Calculated properties

the junction between GaAs1−xSbx (x = 0.75) and aluminum arsenide on In0.3125Ga0.6875As(001) was studied in HSE06+SOC, where its electron barrier from the first layer into the second equals -0.167 eV, its hole barrier from the first layer into the second equals 1.27 eV, its calculated first layer's gap equals 0.692 eV and its calculated second layer's gap equals 1.80 eV.

the a-SiO2/a-HfO2 heterostructure with a ternary oxide interlayer of 75 cation% Lu and 25 cation% Ta was studied in DFT-r2SCAN (remark: a learned potential made the glass), where its threshold shift equals -0.188 V, its added thickness equals 2.66 Å and its energy per cation from its crystalline oxide equals 0.180 eV.